Computed values

PET-OMAD-S (machine-learned potential) gives CaPbSn2Te4 in Imma (Imma ordering, 46% unlike pairs) a volume of 32.1 Å3/atom.